First-principles data

polar orthorhombic (Pca21) ZrO2 with Lu on 6.25% of the cation sites and compensating vacancies on 1.56% of the O sites, (111) film at -2% biaxial strain, one quasi-random Zr30Lu2O63 cell, uniform polarization reversal with oxygen crossing the cation planes, through Pbcm by PBEsol (remark: not checked against measurements) → polarization reversal barrier 127.4 meV per formula unit, energy of the switched state referenced to the as-built state, dopants staying on the same sites 7.0 meV per formula unit, half the switched polarization along c 65.8 μC cm⁻²
wurtzite Al0.67Sc0.33N with Y on 16.7% of the cation sites, (0001) film at +3% biaxial strain, one quasi-random Al24Sc16Y8N48 cell, lowest unconstrained path found for polarization reversal in 48 formula units by r2SCAN (remark: not checked against measurements) → polarization reversal barrier 23.3 meV per formula unit
polar orthorhombic (Pca21) ZrO2 with S on 6.25% of the anion sites, stress-free, Zr32O60S4 cell, lowest unconstrained path found for polarization reversal in 32 formula units by r²SCAN+rVV10 (remark: not checked against measurements) → polarization reversal barrier 24.8 meV per formula unit
wurtzite Zn0.67Mg0.33O with Sr on 16.7% of the cation sites, stress-free, one quasi-random Zn24Mg16Sr8O48 cell, lowest unconstrained path found for polarization reversal in 48 formula units by r²SCAN+rVV10 (remark: not checked against measurements) → polarization reversal barrier 32.6 meV per formula unit
cation–anion codoped Pca2₁ Hf0.5Zr0.5O2 (Y on 12.5% of cation sites, F on 6.25% of anion sites), zero external stress, single Hf14Zr14Y4O60F4 SQS cell, concerted ferroelectric switching via tetragonal geometry by r2SCAN (remark: not checked against measurements; the tetragonal structure is distorted) → polarization reversal barrier 51.5 meV per formula unit, energy of the switched state referenced to the as-built state, dopants staying on the same sites 3.4 meV per formula unit, half the switched polarization along c 45.3 μC cm⁻²
Hf0.5Zr0.5O2 (Pca2₁), biaxially strained (-2%) (011) film, single Hf16Zr16O64 SQS, coherent polarization reversal by exchange of the polar and nonpolar spacer layers by PBEsol (remark: not checked against measurements) → polarization reversal barrier 49.3 meV per formula unit, half the switched polarization along c 58.0 μC cm⁻²
wurtzite GaN alloyed with Be and Si at 4.17% and 4.17% of the cation sites, respectively, cell relaxed to zero stress, single Ga44Be2Si2N48 SQS, lowest-energy polarization inversion path found with no imposed uniformity, 48 f.u. by PBEsol (remark: not checked against measurements) → polarization reversal barrier 111.0 meV per formula unit
wurtzite AlN alloyed with Mg and Si at 8.33% and 8.33% of the cation sites, respectively, (0001) film, equibiaxial strain -1%, one SQS realization (Al40Mg4Si4N48), lowest unconstrained path found for polarization switching in 48 f.u. by PBEsol (remark: not checked against measurements) → polarization reversal barrier 84.9 meV per formula unit
Sc- and Mo-codoped o-HfO2 (Pca2₁), Sc at 6.25% and Mo at 3.12% of the cation sublattice, cell relaxed to zero stress, single Hf29Sc2MoO64 SQS, lowest-energy polarization inversion path found with no imposed uniformity, 32 f.u. by LDA (remark: not checked against measurements) → polarization reversal barrier 57.1 meV per formula unit
wurtzite AlN with Mg on 8.33% of the cation sites and Ti on 8.33% of the cation sites, (0001) film at +1% biaxial strain, one quasi-random Al40Mg4Ti4N48 cell, uniform polarization reversal through the layered hexagonal structure by HSE06 on r²SCAN+rVV10 geometries (remark: not checked against measurements) → polarization reversal barrier 246.8 meV per formula unit
wurtzite AlN with Zn on 16.7% of the cation sites and Si on 16.7% of the cation sites, (0001) film at -1% biaxial strain, one quasi-random Al32Zn8Si8N48 cell, lowest unconstrained path found for polarization reversal in 48 formula units by r2SCAN (remark: not checked against measurements) → polarization reversal barrier 90.7 meV per formula unit
wurtzite AlN alloyed with Ca and Hf at 16.7% and 16.7% of the cation sites, respectively, (0001) film, +3% biaxial strain, Al32Ca8Hf8N48 SQS cell, homogeneous polarization switching via the h-BN-like structure by HSE06 on r²SCAN+rVV10 geometries (remark: not checked against measurements) → polarization reversal barrier 155.9 meV per formula unit
wurtzite AlN alloyed with Mg and Zr at 16.7% and 16.7% of the cation sites, respectively, (0001) film, +1% biaxial strain, Al32Mg8Zr8N48 SQS cell, homogeneous polarization switching via the h-BN-like structure by HSE06 on r²SCAN+rVV10 geometries (remark: not checked against measurements) → polarization reversal barrier 190.6 meV per formula unit
wurtzite GaN alloyed with Mg and Zr at 8.33% and 8.33% of the cation sites, respectively, (0001) film, 0% biaxial strain, Ga40Mg4Zr4N48 SQS cell, homogeneous polarization switching via the h-BN-like structure by HSE06 on r²SCAN+rVV10 geometries (remark: not checked against measurements) → polarization reversal barrier 435.3 meV per formula unit
wurtzite AlN alloyed with Mg and Ti at 16.7% and 16.7% of the cation sites, respectively, (0001) film, equibiaxial strain -3%, one SQS realization (Al32Mg8Ti8N48), lowest unconstrained path found for polarization switching in 48 f.u. by r2SCAN (remark: not checked against measurements) → polarization reversal barrier 80.3 meV per formula unit
Si-doped wurtzite ZnO with Si on 2.08% of cation sites and charge-compensating vacancies on 2.08% of cation sites, cell relaxed to zero stress, single Zn46SiO48 SQS, lowest-energy polarization inversion path found with no imposed uniformity, 48 f.u. by PBEsol (remark: not checked against measurements) → polarization reversal barrier 52.3 meV per formula unit